DFT results

diamond cubic Si, Au_Si-F_i, charge 0, spin 1, about Cs symmetry, nucleus: F with 1 Si at 1.62 Å, part of the defect, 3.01 Å from the atom with the most spin by r2SCAN on HSE06 geometries (remark: the ground state is unsure) → net spin within the atom's Voronoi cell 0.024 electrons